Computed values

| Compound | Case | Method | Remark | Result |
|---|---|---|---|---|
| N_O near the a-Al2O3/a-InGaZn4O7 interface | at a depth of 2.2 Å in amorphous InGaZn4O7 from interface 1, 4-fold coordinated by Zn | HSE06 | one site in one model; a metastable level; the glass itself may hold the carrier; includes a wider rearrangement of the stack; not converged with the cell's size; this method missed its lab check | (+4/+3) charge transition level above the VBM of amorphous InGaZn4O7 1.79 eV; E_c − E(+4/+3), amorphous InGaZn4O7 0.68 eV; (+4/+3) charge transition level above the VBM of amorphous Al2O3 1.58 eV; E_c − E(+4/+3), amorphous Al2O3 3.86 eV; (+2/+1) charge transition level above the VBM of amorphous InGaZn4O7 2.05 eV; E_c − E(+2/+1), amorphous InGaZn4O7 0.42 eV |
| near-interfacial O_i defect in an a-HfO2/a-InGaZn4O7 stack | at a depth of 2.4 Å in amorphous HfO2 from interface 1, bonded to 3 Hf + 1 O for q = +2 and to 4 Hf for q = -2 | HSE06 | one site in one model; includes a wider rearrangement of the stack; the defect moves or rebonds away from this site; not converged with the cell's size; this method missed its lab check | (0/-2) charge transition level above the VBM of amorphous InGaZn4O7 2.13 eV; E_c − E(0/-2), amorphous InGaZn4O7 0.34 eV; (0/-2) charge transition level above the VBM of amorphous HfO2 1.95 eV; E_c − E(0/-2), amorphous HfO2 3.60 eV |